## Ag6YMg5(001) surface [P2/m], slab thickness = 7.1 Å
r²SCAN results
γ_surf: 0.9 J/m²

## SrNiPb3 [I4mm]
r²SCAN results
electronic density of states near the Fermi level (within about 0.4 eV): 0.399 states/eV per atom

## AlGa5Mn6(010) surface [Cmmm], slab thickness = 17.1 Å
HSE06 results
work function φ: 4.3 eV

## Al3GaP2As2 [Cmm2], neutral P monovacancy, 32-atom simulation cell
WC results
calculated width of the largest electronic gap close to E_F: 0.754 eV
calculated energy separation between the highest filled and lowest empty states: 0.000 eV

## In2AuNi2(100) surface [P4/mbm], slab thickness = 3.4 Å
r²SCAN results
calculated bandgap: 0.0 eV

## AgScAs2, (101)-oriented slab, around 11 Å in thickness, indices relative to the ordered structure's axes
HISS results
work function φ: 3.4 eV

## MnSe [Pmm2], Cr substituting for Mn (7-fold site), 1 in 12
GGA-PBEsol results
substitutional energy: 0.2 eV

## PtFr2Cl6 [Fm-3m], S dopant on a Cl site, 1-in-24 replacement
HSE03 results
remark: doubtful
calculated width of the largest electronic gap close to E_F: 1.554 eV

## SrAg2S2 [P-3m1]
PET-MAD-S 1.6 (machine-learned potential) results
heat of formation: -1.1 eV/atom

## Pt5TiMg4(110) surface [P4/mmm], slab thickness = 4.1 Å
GGA-PBEsol results
γ_surf: 1.6 J/m²

## AgPt3(11-20) surface [R-3m], slab thickness = 6.9 Å
GGA-PBEsol results
electronic density of states near the Fermi level (within about 0.2 eV): 1.386 states/eV per atom

## SnZnO2 [Pm], (010) surface, 5.1 Å film
GGA-PBEsol results
γ_surf: 0.7 J/m²

## Ni4CoFe(110) surface [Pmm2], slab thickness = 6.0 Å
HISS results
work function φ: 4.3 eV

## Ga3InP2As2 [R3m], neutral As on the P site (site 3 of 4), 48-atom cell, chemical potentials of the pure elements
HSE06 results
remark: doubtful: it includes the strain energy of another functional's geometry
energy of formation: 0.0 eV

## AlGaAu2Ca(100) surface [P4/nmm], slab thickness = 4.3 Å
GGA-PBEsol results
γ_surf: 1.0 J/m²

## GaAl2Li3O6 [Cm]
MS-PBEl results
remark: doubtful
directional harmonic mean hole mass ⟨1/m_h*⟩⁻¹: 1.558 m_e

## Al2B3As3Sb2(010) surface [Imm2], slab thickness = 3.7 Å
r²SCAN+D3(BJ) results
remark: doubtful: the cells may differ in a second way, such as a distortion that only some of them made, so their differences needn't come from the stated change
electronic density of states near the Fermi level (within about 0.2 eV): 0.301 states/eV per atom

## Al4Zr8CN3 [P-3m1], Si dopant on an Al site (site 2 of 2), 1-in-12 replacement
r²SCAN results
electronic density of states near the Fermi level (within about 0.4 eV): 0.358 states/eV per atom

## AlZn2Pt4La [R-3m]
PET-MAD-S 1.6 (machine-learned potential) results
Hill-averaged shear modulus G_H: 47.03 GPa
isotropic Young's modulus in the Voigt–Reuss–Hill (VRH) scheme: 125.4 GPa
elastic stiffness constant C11: 222.4 GPa
elastic stiffness constant C12: 118.5 GPa
elastic stiffness constant C13: 79.35 GPa
elastic stiffness constant C33: 160.5 GPa

## ZnTi2O(001) surface [Cmcm], slab thickness = 4.1 Å
MACE-MPA-0 (machine-learned potential) results
γ_surf: 1.2 J/m²

## RuTiGe [Pnma], Si dopant on a Ge site, 1-in-8 replacement
HISS results
electronic density of states near the Fermi level (within about 0.4 eV): 0.111 states/eV per atom

## Ti2Ga5 [P4/mbm], (100) surface, 18.1 Å film
r²SCAN results
average nearest-neighbor distance: 2.671 angstrom
film thickness (nucleus to nucleus): 17.23 angstrom
shortest interatomic contact: 2.470 angstrom

## Sr2Zn3Al4Si [P-4m2], neutral Al interstitial, 30-atom cell, from the pure elements
PET-MAD-S 1.6 (machine-learned potential) results
energy of formation: 3.2 eV

## C15 Co2Ti
optB86b-vdW results
electronic density of states near the Fermi level (within about 0.4 eV): 1.423 states/eV per atom

## Pb2CsCl5 [Immm]
GGA-PBEsol results
CBM effective mass: 0.43 m_e

## Al2GaIn2As5(010) surface [Imm2], slab thickness = 8.3 Å
GGA-PBEsol results
γ_surf: 0.7 J/m²

## zinc telluride(11-20) surface [P6_422], slab thickness = 5.0 Å
HSE06 results
γ_surf: 0.3 J/m²
measured: ZnTe (F-43m): surface energy 0.56 J/m² ((110) face, fracture energy, fracture experiments)

## CdZn2S3 [R3m], (11-20) surface, 7.8 Å film
BLYP results
conduction band minimum below the vacuum level: 3.2 eV

## Ni2YLaO5 [Pm]
r²SCAN+rVV10 results
heat of formation: -2.6 eV/atom

## TaZrC, (110)-oriented slab, ~9 Å thick, indexed on the ordered crystal's axes, outermost C replaced by Si
HSE06 results
calculated bandgap: 0.0 eV

## NiPdFe2(100) surface [I4/mmm], slab thickness = 3.6 Å
HSEsol results
total magnetic moment per atom: 1.9 μB per atom

## Sn8Co [P31m], neutral Sn monovacancy (next to 1 Co and 8 Sn), 27-atom simulation cell
HSE06 results
electronic density of states near the Fermi level (within about 0.4 eV): 0.474 states/eV per atom